First-principles data

DFT-PBE predicts that Nb3B4 (Immm) (under -2% of biaxial strain in the (001) plane) has a density of states within about 0.4 eV of the Fermi level of 0.293 states/eV per atom.
DFT-PBEsol predicts that VW3 (Fm-3m) has a density of states within about 0.4 eV of the Fermi level of 0.443 states/eV per atom, a Drude plasma energy (mean over directions) of 7.094 eV, a resistivity times mean free path, ρλ (mean over directions) of 8.607 10⁻¹⁶ Ω m² and an energy of mixing from V and W in the Im-3m structure of -88.07 meV/atom.
DFT-PBE gives neutral antisite Zr on the Hf sublattice (site 2 of 3) in Hf5ZrN6 (P-3m1) (36-atom cell) a density of states within about 0.4 eV of the Fermi level of 0.309 states/eV per atom.
DFT-PBE gives a substitutional Si impurity at the Ge site in MnP-type palladium monogermanide (25% Si) a density of states within about 0.4 eV of the Fermi level of 0.289 states/eV per atom.
r2SCAN+rVV10 gives a substitutional Cl impurity at the S site in 3R-Nb2CS2 (1 in 14) a density of states within about 0.4 eV of the Fermi level of 0.285 states/eV per atom.
DFT-PBEsol predicts that a substitutional N impurity at the C site (site 2 of 4) in Ti3Nb3Al2C4 (P3m1) (25% N) has a density of states within about 0.4 eV of the Fermi level of 0.302 states/eV per atom.
DFT-PBE gives RuCuAl4 (R-3m) (remark: doubtful: the average over energy may be far from the value at the Fermi level itself, and can even change the other way) a density of states within about 0.4 eV of the Fermi level of 0.378 states/eV per atom.
r2SCAN+D3(BJ)-ATM predicts that HfPtSe2Te2 (P3m1) has a density of states within about 0.4 eV of the Fermi level of 0.143 states/eV per atom.
DFT-PBEsol gives a substitutional Au impurity at the Pt site in CoPtSi2 (Pmc21) (25% Au) a density of states within about 0.4 eV of the Fermi level of 0.264 states/eV per atom.
WC predicts that ordered NiGe0.25Si0.75 (Pmm2) has a density of states within about 0.4 eV of the Fermi level of 0.302 states/eV per atom.
PBE+D3(BJ) gives a substitutional Cl impurity at the Se site in CdI2-type platinum diselenide (under -2% of biaxial strain in the (0001) plane, 1 in 18) a density of states within about 0.4 eV of the Fermi level of 0.300 states/eV per atom.
DFT-PBEsol gives a substitutional N impurity at the O site in cubic perovskite BaMoO3 (Pm-3m) (4.17% N) a density of states within about 0.4 eV of the Fermi level of 0.346 states/eV per atom.